Computed values

Q: What does HISS+SOC give for Ag2ZnF4 in I-4 (remark: without LO-TO splitting)?
A: The highest optical phonon frequency at Γ is 492 cm^-1.

Task: estimate the HSE06 result for rock-salt lead(II) selenide in Fm-3m, No. 225 (-3.6% strain along the [111] axis, no transverse cell relaxation) (remark: without LO-TO splitting).
Answer: highest optical phonon frequency at Γ 60 cm^-1
Experimentally, unstrained PbSe (NaCl type, Fm-3m) has a zone-centre TO phonon of 44 cm⁻¹ (77 K).

Q: What does r²SCAN give for monoclinic Sr₂Ga₂Al₂TeS₇ in Cm, No. 8 (+1.2% strain applied along the [100] axis) (remark: without LO-TO splitting)?
A: The highest optical phonon frequency at Γ is 465 cm^-1.

Task: estimate the PET-MAD-S 1.6 (machine-learned potential) result for tetragonal HfAlC₂ in P4/mmm, No. 123 (+1.2% strain applied along the [001] axis) (remark: without LO-TO splitting).
Answer: highest optical phonon frequency at Γ 677 cm^-1

Q: What does r²SCAN give for AuAg2In in I-4m2 (remark: without LO-TO splitting)?
A: The highest optical phonon frequency at Γ is 145 cm^-1.

Q: What does PET-OMAD-S (machine-learned potential) give for MgY3N in Pm-3m (-3% biaxial strain in the (001) plane) (remark: without LO-TO splitting)?
A: The highest optical phonon frequency at Γ is 423 cm^-1.

Task: estimate the EAM (force field) result for WMo3 in Cmmm (remark: without LO-TO splitting).
Answer: highest optical phonon frequency at Γ 280 cm^-1

Task: estimate the GGA-PBEsol result for rhombohedral Pb₃MgSe₂Te₂ in R3m, No. 160 (remark: without LO-TO splitting).
Answer: highest optical phonon frequency at Γ 209 cm^-1

Q: What does r²SCAN give for AgCa2GaSe4 in I-42m (remark: without LO-TO splitting)?
A: The highest optical phonon frequency at Γ is 229 cm^-1.

Q: What does HSE06 give for orthorhombic WRuCoNi in Pmmm, No. 47 (remark: doubtful; without LO-TO splitting)?
A: The highest optical phonon frequency at Γ is 270 cm^-1.

Q: What does PET-OMat-S (machine-learned potential) give for tetragonal Rh₄ZnGe₂ in P4/mmm, No. 123 (remark: without LO-TO splitting)?
A: The highest optical phonon frequency at Γ is 258 cm^-1.

Q: What does GGA-PBEsol give for monoclinic Mg₄GeSe₃S₂ in Cm, No. 8 (remark: without LO-TO splitting)?
A: The highest optical phonon frequency at Γ is 266 cm^-1.